DFT results

low-density a-InGaZnO₄ (ρ = 4.75 g/cm³), Zn atom (bonded to 3 O at 1.86 to 1.96 Å), no defects, quench #4 by r2SCAN with semicore states (remark: such values missed their lab check; a learned potential made the glass) -> ⁶⁷Zn C_Q 51.6 MHz